Task: estimate the RPBE result for a lone Ni adatom on 1.5% biaxially compressed Ru(0001) (remark: not checked against measurements).
Answer: hopping barrier along the easiest diffusion direction 0.201 eV

Task: estimate the RPBE result for a single Sb adatom on θ-TaN(0001), with a full layer of NH in the places of the next N (remark: the same calculation in r2SCAN+rVV10 missed its lab check on barriers; it may desorb before it hops; an idealized termination).
Answer: hopping barrier along the easiest diffusion direction 0.362 eV

Task: estimate the r2SCAN+rVV10 result for an individual S atom on the (110) surface of W (remark: this method missed its lab check on barriers).
Answer: hopping barrier along the easiest diffusion direction 0.745 eV

Task: estimate the GGA-PBEsol result for a single Co adatom on Ta(110) with Ni in a quarter of its top layer (remark: not checked against measurements; a lower route may have been missed; the adatom is metastable, as it's lower once it enters or rearranges the surface; it may sink or react before it hops; the adatom is partly embedded, or the surface buckles under it; functionals disagree on its spin; the added element's arrangement is assumed).
Answer: hopping barrier along the easiest diffusion direction 0.981 eV and Ea for exchange with a surface atom 0.003 eV